HSE06 hybrid DFT run on Sc2Fe2CSn2 (C2/m), (010) surface, 8.4 Å film (remark: doubtful: it includes the strain energy of another functional's geometry) finished: surface energy σ = 1.56 J m⁻²
MACE-MPA-0 (machine-learned potential) run on L12 TiPt3 (Pm-3m), Ta substituting for Ti, 1 in 8 finished: substitution energy = 0.97 eV
DFT (PBEsol) run on zinc-blende mercury(II) selenide, Sn_Se, doped with 6.25% tin (remark: doubtful: the moment doesn't fit the electron count, so bands are partly filled on this k-mesh) finished: calculated HOMO-LUMO energy gap ΔEHL = 0.000 eV
EAM (force field) run on CoTa₅ (C2/m) finished: GH = 54.44 GPa, aggregate Young's modulus Y (VRH) = 147.2 GPa, νH = 0.352, longitudinal acoustic velocity (polycrystalline average) = 3.876 km s⁻¹, transverse sound velocity vt of the polycrystalline aggregate = 1.853 km s⁻¹, Debye temperature derived from elastic moduli = 242.2 K